With MACE-MPA-0 (machine-learned potential), we obtain for IrCoSi2 (P21) (-2.4% uniaxial strain along [001]) a total energy per atom referenced to zero strain of 4.733 meV atom⁻¹ and a uniaxial stress σ (positive in tension) of -5.323 GPa.
Calculations on 15R-ZnS (R3m) with LDA (remark: doubtful: it includes the strain energy of another functional's geometry) yield a heat of formation of -0.9 eV per atom. In experiments on ZnS (phase not stated), the formation enthalpy is -1.051 eV/atom (298 K).
With PBE+U, we obtain for orthorhombic AuCuO (Cmme) an electron band mass of 0.55 m_0.
Calculations on h-BN (P63/mmc) (-1% isotropic strain within the (0001) plane) with HSE06@PBE yield a calculated bandgap energy of 4.9 eV. When unstrained BN (hexagonal, P63/mmc) is measured, the band gap is 5.8 eV (direct).